With r2SCAN and r2SCAN+rVV10, we obtain for AlGeTe$_3$ (space group P$\bar{3}$1m, No. 162) a frequency of the highest polar LO mode of 301 cm-1.
With r2SCAN+U, we obtain for Sr$_4$Mn$_3$O$_{10}$ (space group Cmce, No. 64) (T/K = 600) an a-axis phonon thermal conductivity κ$_{ph}$ of 1.7 W/m-K, a b-direction phonon thermal conductivity k$_{ph}$ of 0.99 W/m-K and a κ$_{ph}$ ∥ c of 1.5 W/m-K.